First-principles data

1. intermetallic Ca6Pd5 [C2/m]: r²SCAN shear modulus 17 GPa, Young's modulus 45 GPa